Task: estimate the r2SCAN result for (100) cleavage with N occupying interstitial sites on the fracture plane in Cu (No. 225) (Γ_N = 3.92 nm⁻² (1 per 4 primitive 2D cells), cell charge q = 0, cleaved between atomic planes spaced by 1.79 Å) (remark: not checked against measurements).
Answer: E_seg per N atom (bulk → relaxed cleavage surface, negative values weaken cohesion) -1.67 eV, relative change in relaxed W_sep vs. the pure crystal -30.1 % and energy per unit cross-sectional area to cleave into two relaxed surfaces 2.43 J/m2

Task: estimate the optB88-vdW//rev-vdW-DF2 result for the reaction MoH2(EtCp)2* → MoH2(cyclo[C(CH2CH2)CHCHCHCH])(EtCp)* + H* on Mo(110) (remark: the same calculation in rev-vdW-DF2 missed its lab check; an adsorbate's ring lies on the surface, and has nearly left its metal; it probably has a faster way to split).
Answer: forward barrier Ea,fwd, referenced to the adsorbed reactant 0.79 eV

Q: What does HISS give for a Hᵢ-N_O pair in c-In₂O₃ (spin-polarized, total moment 0 μB at charge state +2 and 1 μB at charge state +1, not the lowest-energy structure but a metastable one at charge state +2) (remark: one charge is never the lowest (negative U); a lower electronic state was found; one vibration describes it poorly; from an extrapolated curve; such values missed their lab check)?
A: The mean number of phonons emitted (Huang–Rhys factor) on relaxing in charge state +1 from the charge +2 geometry is 110.

Q: What does HSE06 at r²SCAN's lattice give for a Hᵢ-Li_Zn pair in zinc-blende ZnSe (charge 0, C3v symmetry, local vibrational mode: the highest of 3, mainly a stretch of Se-H) (remark: the cell may be too small)?
A: The harmonic frequency calculated in the 64-atom host supercell with one k-point is 2417 cm^-1.

Task: estimate the r2SCAN result for an O atom (bonded to 2 Ga and 1 Zn; 2.25 Å from the defect) at interstitial H (charge +1; as a hydroxyl; nearest metals Ga at 2.4 Å, Zn at 2.6 Å, In at 3.0 Å, Ga at 3.1 Å and Zn at 3.3 Å) in amorphous oxide with a metal composition of In:Ga:Zn = 1:3:2 (remark: not checked against measurements; a learned potential made the glass; without the cell's charged background, about 0.2 eV higher per unit of positive charge; with the core hole its sign may differ).
Answer: initial-state contribution to the O 1s binding energy shift from the average over O atoms in the defect-free film 0.86 eV and initial-state contribution to the O 1s binding energy shift, referenced to the same atom with no defect present 0.65 eV

Q: What does HSE06 give for Si interstitial near the SiO₂/Si₃N₄ interface (6.6 Å into a-Si₃N₄ from interface 2, q = +4: 4 N neighbours, q = -2: 1 H + 2 N + 1 Si neighbours) (remark: one site in one model; a metastable level; includes a wider rearrangement of the stack; its rebonding leaves an atom further out short of a bond; the defect moves or rebonds away from this site; not converged with the cell's size; this method missed its lab check; includes rebonding)?
A: The optical (vertical) transition level ε_opt(+3→+4) with respect to the valence band maximum of amorphous Si₃N₄ is -0.93 eV, the Franck-Condon relaxation energy in charge state +4 after the vertical transition from +3 is 2.12 eV and the 1D configuration coordinate offset ΔQ, charge states +4/+3 is 8.3 amu^½ Å.

Q: What does harmonic transition-state theory on RPBE//rev-vdW-DF2 give for H loss from SiH₃CH₃* to give SiH₂CH₃* and H* on the Si-terminated (111) facet of CoSi₂ already carrying 16.1 Si adatoms per nm² (lateral cell area: 1.12 nm²) (remark: the reactant is unbound in this method, so this means little)?
A: The log10 of the forward rate constant in s⁻¹ at 200 °C is 4.4, the log10 of the forward rate constant in s⁻¹ at 300 °C is 5.7 and the log10 of the forward rate constant in s⁻¹ at 400 °C is 6.6.

Task: estimate the HSE06 result for Mgᵢ in diamond cubic Si (No. 227) (net charge +1, spin state S = 1/2, defect symmetry ~Td) (remark: probably depends on the cell's size; sensitive to the k-mesh).
Answer: combined contribution of all magnesium atoms to the net spin magnetisation 0.10 electrons and combined contribution of all silicon atoms to the net spin magnetisation 0.90 electrons

Q: What does harmonic transition-state theory on RPBE//rev-vdW-DF2 give for the reaction Al(CH₃)₃* → Al(CH₃)₂* + CH₃* on Rh(111) precovered with 1.3 acac per nm² (1.57 nm² cell, acac: acetylacetonate) (remark: may be too fast, as any rise to the separated fragments isn't counted)?
A: The log10 of the forward rate constant in s⁻¹ at 200 °C is 13.0, the log10 of the forward rate constant in s⁻¹ at 300 °C is 13.1, the log10 of the forward rate constant in s⁻¹ at 400 °C is 13.1 and the log10(reaction probability per collision from the gas) at 300 °C, site blocking by the layer ignored is -0.6.

Q: What does PBEsol ΔSCF on HSE06 geometries give for an O atom (bonded to 3 Al at 1.74 to 1.91 Å; 3.6 Å from the defect's centre; 1.5 Å into the amorphous Al2O3 from the interface) at an O vacancy with added 2 F (charge 0; 0.2 Å into the amorphous Al2O3 from the interface) in a stack of bilayer of a-Al₂O₃ on top of a-SiO₂ (remark: atoms' shifts narrowly missed their lab check; one small model of the interface)?
A: The O 1s CLS vs. mean BE inside defect-free a-Al₂O₃ is -0.44 eV, the initial-state contribution to the O 1s core-level shift relative to the mean line position inside defect-free amorphous Al₂O₃ is -0.49 eV and the final-state shift ΔEFS(O 1s) vs. the mean line inside a-Al₂O₃ without the defect is 0.05 eV.

Q: What does rev-vdW-DF2 give for the band of the bend of OH bonded to two Al (the higher in wavenumber of 2 such; 2 modes per cell) at the reacting site before the step O-SiMe3* + TiCl4 → O-TiCl3* + SiMe3Cl (earlier: SiMe3(NMe2) binds at O-H and loses NMe2 as HNMe2) on hydroxylated α-Al₂O₃(0001) surface with 15.3 bridging OH groups per nm² (A_cell = 1.4 nm²) (remark: such values missed their lab check in r2SCAN+rVV10)?
A: The intensity-weighted mean harmonic frequency is 958 cm^-1.

Q: What does rev-vdW-DF2 give for S diffusion along the coincidence interface of Cu(111) with two sheets of 2H-MoS2 (19:12 coincidence cell, rotation angle 6.6°, MoS₂ strained by -0.2% and -0.2%) (remark: the same calculation in r2SCAN missed its lab check; an idealized interface)?
A: The total activation energy for diffusion along [-101] is 0.90 eV, the total activation energy for diffusion along [1-21] is 0.90 eV, the activation energy difference relative to bulk diffusion, along the easiest direction is -0.53 eV and the activation energy in the easiest direction minus the bulk value, plus the segregation energy is -1.40 eV.